First-principles data

crystal	system	method	remark	initial-state O 1s binding-energy shift (relative to its element's mean in the defect-free film) [eV]	initial-state O 1s binding-energy shift (relative to the same atom without the defect) [eV]
low-density non-crystalline InGaZnO<sub>4</sub> (mass density 5.53 g/cm³)	O atom (neighbours Ga at 1.86 Å (which has 4 O), Zn at 2.01 Å (3 O), Zn at 2.04 Å (4 O), In at 2.56 Å (6 O); 2.45 Å from the defect) at an O vacancy (charge +2; the missing O was bonded to 2 Ga and 2 Zn; nearest metals Zn at 2.1 Å, Ga at 2.3 Å, Ga at 2.4 Å, Zn at 2.4 Å and Ga at 2.9 Å)	DFT-r2SCAN	not checked against measurements; a learned potential made the glass; without the cell's charged background, about 0.2 eV higher per unit of positive charge; with the core hole its sign may differ	0.23	1.03